Simulation summary

## reaction Ru(Me-amd)* + H* → Ru* + HMe-amd* on Ru(10-11), HMe-amd: N,N'-dimethylacetamidine, Me-amd: N,N'-dimethylacetamidinate
r2SCAN+rVV10//rev-vdW-DF2 results
remark: this method puts whole depositions too far uphill
surface reaction energy ΔE, each adsorbate in its own cell: 0.25 eV

## the reaction IrO(Me-amd)* → IrO* + Me-amd* on Ir(111), Me-amd: N,N'-dimethylacetamidinate
r2SCAN+rVV10//rev-vdW-DF2 results
remark: this method puts whole depositions too far uphill
surface reaction energy ΔE, each adsorbate in its own cell: -0.45 eV

## dissociation of adsorbed MoOI into MoO* and I* on Si-terminated t-MoSi₂(112) (tetragonal)
RPBE//rev-vdW-DF2 results
remark: this method puts whole depositions too far uphill
surface reaction energy ΔE, each adsorbate in its own cell: 0.14 eV

## Cu₂O(100) model of the Cu native oxide, with 5.6 bridging OH sites per nm², reaction [C4H12NSi]* + Ru(tmm)(CO)3 → [C4H12NSi]Ru(tmm)(CO)2* + CO (Ru(tmm)(CO)3 = tricarbonyl(trimethylenemethane)ruthenium) at a full inhibitor layer of bis(dimethylamino)dimethylsilane (bound by SiMe2(NMe2)2 + H* → SiC4H12N* + C2H7N; 1.4 per nm²), less one molecule per cell,, 1.43 nm² cell
optB88-vdW//r2SCAN+rVV10 results
remark: not checked against measurements
ΔE, separated reactants → adsorbed products: 0.47 eV
reaction energy from the separated reactants to the separated products: 0.82 eV

## otherwise bare Si(001)-(2×1), reaction SiH2* → Si* + H2(g) (elimination from an adsorbed fragment; the group's H leaves with one of its own H atoms) bridging neighbouring atoms of two dimers in one row (Si and Si), 2.36 nm² cell
rev-vdW-DF2//r2SCAN+rVV10 results
remark: not checked against measurements; the reference surface relaxed to a lower form
energy of reaction to the separated products: 1.09 eV
ΔE_rxn (adsorbed products, before desorption): 1.06 eV
E_des of the gaseous product: 0.02 eV

## surface reaction SiClOC(CH₃)(CHC(CH₃)(O))(ads) → acac(ads) + SiCl(ads) on IrSi(011) with Si termination (lattice parameters b < a < c), acac: acetylacetonate
rev-vdW-DF2 results
remark: not checked against measurements
surface reaction energy ΔE, each adsorbate in its own cell: 0.76 eV

## the reaction TiCp(NH)* → TiCpN* + H* on N/Ti-terminated TiN(100)
RPBE//rev-vdW-DF2 results
remark: this method puts whole depositions too far uphill
surface reaction energy ΔE, each adsorbate in its own cell: 0.98 eV

## bare W(110), reaction HfCp(NMe2)3 → C11H22HfN3* + H* (by C-H scission; HfCp(NMe2)3 = (cyclopentadienyl)tris(dimethylamido)hafnium) at a full inhibitor layer of benzaldehyde (bound by benzaldehyde → C7H5O* + ½ H2; 2.0 per nm²), less one molecule per cell,, 1.48 nm² cell
rev-vdW-DF2//r2SCAN+rVV10 results
remark: not checked against measurements
ΔE, separated reactants → adsorbed products: -2.49 eV

## the reaction SiBr2CH3* → SiBrCH3* + Br* on Si-terminated C49-TiSi2(021) (axes a < c < b)
rev-vdW-DF2 results
remark: not checked against measurements
surface reaction energy ΔE, each adsorbate in its own cell: -0.65 eV

## bond scission in Ta(CH₃O)₂* to give Ta(CH₃O)* and CH₃O* on the N-terminated ε-TaN(10-11) slab
r2SCAN+rVV10//rev-vdW-DF2 results
remark: this method puts whole depositions too far uphill
surface reaction energy ΔE, each adsorbate in its own cell: -0.01 eV

## Langmuir–Hinshelwood step H* + Ir(CH₃CH(CH₂)CH₃)(CO)₃* → CH₃CH(CH₃)CH₃* + Ir(CO)₃* on IrAl(110) (Al/Ir-terminated)
optB88-vdW//rev-vdW-DF2 results
remark: this method puts whole depositions too far uphill
surface reaction energy ΔE, each adsorbate in its own cell: -0.24 eV

## amorphous HfO₂ with 6.7 OH/nm², reaction Hf(NMe2)4 → HfC8H24N4(H)* (in which the surface's O-H bond parts, with what it took from the surface in brackets; Hf(NMe2)4 = tetrakis(dimethylamido)hafnium) at a full inhibitor layer of hexafluoroacetylacetone (enol) (bound by Hhfac + OH* → C5HO2F6* + H2O; 2.5 per nm²), 1.19 nm² cell
r2SCAN+rVV10 results
remark: not checked against measurements; one patch of a glass that a learned potential made; other bonds change too
ΔE, separated reactants → adsorbed products: -0.33 eV

## loss of one H atom from adsorbed CH₃N(CH₃)CH₂CHN(CH₂)CH₃ to the Al/Co-terminated CoAl(110) surface, leaving CH₃N(CH₃)CH₂CN(CH₂)CH₃* and H*
optB88-vdW//rev-vdW-DF2 results
remark: not checked against measurements
surface reaction energy ΔE, each adsorbate in its own cell: -0.14 eV

## splitting of chemisorbed SiHCH₃ into adsorbed SiCH₃ and a hydrogen adatom on Si-terminated CoSi₂(111)
optB88-vdW//rev-vdW-DF2 results
remark: not checked against measurements
surface reaction energy ΔE, each adsorbate in its own cell: -0.06 eV

## amorphous Al₂O₃ with 7.2 OH/nm², reaction SiH2Cl2 → SiH2Cl* + Cl*, 1.11 nm² cell
HSE06-D3(BJ)//r2SCAN+rVV10 results
remark: not checked against measurements; a product has no bond to the surface, and might desorb; one patch of a glass that a learned potential made; other bonds change too; the slab has a lower form
ΔE, separated reactants → adsorbed products: -1.13 eV

## loss of one H atom from adsorbed CHNH to the Co(0001) surface, leaving HCN* and H*
r2SCAN+rVV10//rev-vdW-DF2 results
remark: not checked against measurements
surface reaction energy ΔE, each adsorbate in its own cell: -0.39 eV